Simulation summary

| Formula | Space group | Functional | Remark | ΔE_f [eV/atom] |
|---|---|---|---|---|
| Cd5Se4Te | R3m, no. 160 | r2SCAN+D3(BJ) | doubtful: it includes the strain energy of another functional's geometry | -0.67 |